DFT results

| compound | symmetry | theory | result |
|---|---|---|---|
| C2 Ti1 V2 | R-3m | HSE | N(E) within ~0.2 eV of E$_{F}$ 0.224 states/eV per atom; G$_{Hill}$ 158.0 GPa; polycrystalline Young's modulus (Hill) 394.1 GPa; elastic stiffness constant C$_{11}$ 511.7 GPa; elastic stiffness constant C$_{12}$ 138.6 GPa; elastic stiffness constant C$_{13}$ 127.2 GPa |
| C2 Ge1 Hf4 S1 | P-6m2 | DFT-LDA | N(E) within ~0.2 eV of E$_{F}$ 0.318 states/eV per atom |